Simulation summary

cuprite (Cu₂O), Pdᵢ migration, path: the lowest for long-range travel, charge 0
functional: DD-r²SCAN
remark: not checked against measurements
migration barrier: 0.29 eV

4H-SiC in P6₃mc, Cl substitutional on C, 4H polytype, charge +1, on the C site with 4 Si at 1.88 to 1.90 Å, atom: C with 4 Si at 1.82 to 1.91 Å, 3.1 Å from the defect
functional: DFT (r2SCAN)
remark: the ground state's spin is unsure
Bader charge of C (ground state): -2.73 e
change in the Bader charge of C (from the perfect crystal): 0.00 e

Ir(111) with no preadsorbed species, band of the rock of CH3 bonded to N (mixed with the antisymmetric deformation of CH3 bonded to N; the highest in wavenumber of 4 such; 3 modes per cell) at the reacting site after the step Hf(NMe2)4 → Hf(NMe2)3* + NMe2*, in-plane cell area of 1.0 nm²
functional: rev-vdW-DF2
remark: not checked against measurements; the product may have lower forms
infrared intensity (per cell, field normal to the surface): 9.5 km/mol

clean MgO(100) surface, ordered monolayer of the amine C10H6F17N (R-NH2 → RNH2*, R = 1H,1H,2H,2H-perfluorodecyl)
functional: rev-vdW-DF2
remark: this kind of calculation missed its lab check
packing density with the lowest energy per molecule (out of 2.84, 3.25 and 3.79): 2.84 molecules/nm²

amorphous In-Ga-O with In:Ga = 2:1, O atom (bonded to 3 In and 1 Ga; 3.03 Å from the defect) at interstitial H (charge -1; as a hydroxyl; nearest metals In at 2.5 Å, Ga at 2.6 Å, In at 2.6 Å, In at 2.7 Å and In at 3.3 Å)
functional: DFT (r2SCAN)
remark: such values missed their lab check; a learned potential made the glass; metals trap two of the electrons, and in HSE06 such forms are almost never as stable as charge +1
quadrupole coupling C_Q of ¹⁷O: 3.05 MHz
field-gradient asymmetry η: 0.40

HfO₂ in Pca2₁, C substitutional on O, O site type: 4 × Hf at mean 2.18 Å, spin polarization 0 μB at q = +6 and 1 μB at q = +5, metastable minimum used for q = +5
functional: DFT (r2SCAN)
remark: it has rearranged away from the named sites; one charge is never the lowest (negative U); an unsure charge correction; a lower structure may be missing; such values missed their lab check
relaxation energy (charge +6, from the geometry of charge +5): 1.17 eV
Huang Rhys factor (charge +6, from the geometry of charge +5): 33
effective phonon energy (charge +6, along the +6/+5 configuration coordinate): 29 meV
effective phonon energy (charge +5, along the +6/+5 configuration coordinate): 28 meV
emission width at 0 K (hole capture at charge +5): 0.53 eV

InP in F-43m, recoiling P atom, bonded to 4 In, 144-atom cell at 0 K, kicked about 3° off [111], 68° from pointing at a bonded neighbour, on a line that passes 2.2 Å from the In atom 4.4 Å ahead
functional: r²SCAN molecular dynamics
remark: not checked against measurements
energy stored in the relaxed damage (after a recoil of 9.09 eV): 5.24 eV
energy stored in the relaxed damage (after a recoil of 9.95 eV): 3.78 eV

dication [Cd(C₃H₄N₂)₂(H₂O)₄]²⁺ in water, octahedral, singlet, ligand bound by 2 ring N, protonated at ring N ×2; ligand, in any protonation state: imidazole
functional: ωB97M-V/SMD//B3LYP-D4 with no outer waters
Wiberg bond order from Cd to the ligand's ring N: 0.17
lowest Wiberg bond order from Cd to water: 0.08
highest Wiberg bond order from Cd to water: 0.09